DFT results

compound  symmetry  theory  remark  directionally averaged hole effective mass (harmonic mean) [m0]
CaC4Se4  I41/amd  DFT-PBEsol  doubtful  1.085